DFT results

Q: What does DFT (PBEsol) give for a neutral B interstitial in Cu6InO8Cl (Fm-3m) (32-atom cell)?
A: The near-Fermi-level density of states (DOS, window half-width ≈ 0.4 eV) is 0.431 states/eV per atom.

Task: estimate the hybrid DFT (HSE06) result for the (100) surface of ZrMnPt2 (I4/mmm) (12.0 Å film).
Answer: magnetization M 1.08 μB per atom

Task: estimate the hybrid DFT (HSE06) result for a neutral O interstitial in PdZn7 (Fm-3m) (32-atom cell).
Answer: near-Fermi-level density of states (DOS, window half-width ≈ 0.4 eV) 0.197 states/eV per atom

Task: estimate the HISS result for a neutral vacant S site (next to 2 Cu and 2 Zr) in a sheet of copper zirconium sulfide Cu2ZrS3 (simulation box of 36 atoms) (remark: doubtful).
Answer: VBM depth below vacuum 6.07 eV

Q: What does r²SCAN+rVV10 give for SnSiBi2Te6 (P31m)?
A: The formation energy is -0.20 eV atom⁻¹.

Task: estimate the DFT (r2SCAN) result for Mo substituting for Nb in A15 triniobium aluminide (Pm-3n) (substituted fraction x = 1/24).
Answer: substitution energy -0.01 eV

Q: What does hybrid DFT (HSE06) give for Br substituting for Te (6-fold site) in barium yttrium copper telluride BaYCuTe3 (Cmcm) (substituted fraction x = 1/18) (remark: doubtful: it includes the strain energy of another functional's geometry)?
A: The substitution energy is 0.28 eV.

Task: estimate the DFT (PBEsol) result for La3Si2CO9F3 (Amm2) (remark: doubtful).
Answer: hole effective mass mh* harmonically averaged over directions 7.762 mₑ

Task: estimate the DFT (r2SCAN) result for As substituting for Sn (4-fold site) in La2Rh4GaSn3 (C222) (1 in 9).
Answer: substitution energy -0.95 eV

Task: estimate the r²SCAN+D4 result for a sheet of CdSbO2F (P21/m) (1 layer).
Answer: electron affinity (EA) 3.49 eV

Q: What does AM05 give for a thin film exposing the (010) face of lanthanum silver silicide La2AgSi (thickness ≈ 9 Å, indices referred to the ordered cell, Au substituted for the outermost Ag)?
A: The near-Fermi-level density of states (DOS, window half-width ≈ 0.2 eV) is 1.010 states/eV per atom.

Task: estimate the DFT (PBEsol) result for the sodium gold titanium telluride NaAu3TiTe4 (P-43m).
Answer: Δn (ne − no) 0.000